crystal; space group; theory; result
La2 Mn1 O6 Zn1; C2/m, monoclinic; r²SCAN+U; "Mn–O nearest-neighbor distance 1.90 Å; Zn–O nearest-neighbor distance 2.06 Å; La–O nearest-neighbor distance 2.39 Å"
As4 Ca1 Rh6; P-6m2, hexagonal; r²SCAN; "Rh–As nearest-neighbor distance 2.43 Å; Ca–As nearest-neighbor distance 3.02 Å"
plutonium(III) oxysulfide; P-3m1, trigonal; r²SCAN; "Pu–O nearest-neighbor distance 2.35 Å; Pu–S nearest-neighbor distance 2.95 Å"
Pt3 V1; Pm-3m, cubic; r²SCAN; V–Pt nearest-neighbor distance 2.76 Å
B1 Hf4 N3; Pm-3m, cubic; r²SCAN; "Hf–B nearest-neighbor distance 2.30 Å; Hf–N nearest-neighbor distance 2.30 Å"
Nb2 P5; Pnma, orthorhombic; r²SCAN; "P–P nearest-neighbor distance 2.16 Å; Nb–P nearest-neighbor distance 2.51 Å"
Cs1 F3 Mo1 O2; Imma, orthorhombic; r²SCAN; "Mo–O nearest-neighbor distance 1.70 Å; Mo–F nearest-neighbor distance 1.91 Å; Cs–O nearest-neighbor distance 3.10 Å"
orthorhombic barium plutonate; -; r²SCAN; "Pu–O nearest-neighbor distance 2.22 Å; Ba–O nearest-neighbor distance 2.73 Å"
magnesium orthogermanate; Pnma, orthorhombic; r²SCAN; "Ge–O nearest-neighbor distance 1.73 Å; Mg–O nearest-neighbor distance 2.05 Å"
Li12 Na3 O16 Rb1 Si4; I4/m, tetragonal; r²SCAN; "Si–O nearest-neighbor distance 1.63 Å; Li–O nearest-neighbor distance 1.88 Å; Na–O nearest-neighbor distance 2.45 Å; Rb–O nearest-neighbor distance 2.92 Å"
F6 Mg1 Mo1; R-3, rhombohedral; r²SCAN+U; "Mo–F nearest-neighbor distance 1.96 Å; Mg–F nearest-neighbor distance 1.98 Å"
LaAgF4; P4/mmm; r²SCAN; "La–F nearest-neighbor distance 2.43 Å; Ag–F nearest-neighbor distance 2.56 Å"
Ba2 Bi1 Nd1 O6; C2/m, monoclinic; r²SCAN; "Bi–O nearest-neighbor distance 2.11 Å; Nd–O nearest-neighbor distance 2.33 Å; Ba–O nearest-neighbor distance 2.71 Å"
Co1 H10 O16 P4; P-1, triclinic; r²SCAN+U+rVV10; "H–O nearest-neighbor distance 0.98 Å; P–O nearest-neighbor distance 1.51 Å; Co–O nearest-neighbor distance 2.07 Å"
C1 N2 O2 Pr2; P-3m1, trigonal; r²SCAN; "C–N nearest-neighbor distance 1.23 Å; Pr–O nearest-neighbor distance 2.37 Å"
double perovskite Sr2InReO6; -; r²SCAN; "Re–O nearest-neighbor distance 1.95 Å; In–O nearest-neighbor distance 2.12 Å; Sr–O nearest-neighbor distance 2.51 Å"
Al1 Mn1 S7 Y3; P63, hexagonal; r²SCAN; "Al–S nearest-neighbor distance 2.23 Å; Mn–S nearest-neighbor distance 2.50 Å; Y–S nearest-neighbor distance 2.75 Å"
NiInGaF6; P312; r²SCAN+U; "Ga–F nearest-neighbor distance 1.90 Å; Ni–F nearest-neighbor distance 2.01 Å; In–F nearest-neighbor distance 2.75 Å"
Bi1 O9 V3; C2221, orthorhombic; r²SCAN; "V–O nearest-neighbor distance 1.63 Å; Bi–O nearest-neighbor distance 2.24 Å"
Ag1 La1 S1 Te1; R-3m, rhombohedral; r²SCAN+rVV10; "La–S nearest-neighbor distance 2.82 Å; Ag–Te nearest-neighbor distance 2.85 Å"
ScAlO3; P21/m; r²SCAN; "Al–O nearest-neighbor distance 1.76 Å; Sc–O nearest-neighbor distance 2.04 Å"
Sn2Se3; P-3m1; r²SCAN+rVV10; Sn–Se nearest-neighbor distance 2.74 Å
P3 Rb1 Zn4; P4/mmm, tetragonal; r²SCAN; "Zn–P nearest-neighbor distance 2.39 Å; Rb–P nearest-neighbor distance 3.61 Å"
beta-LiUO2(AsO4); -; r²SCAN; "As–O nearest-neighbor distance 1.67 Å; U–O nearest-neighbor distance 1.79 Å; Li–O nearest-neighbor distance 2.00 Å"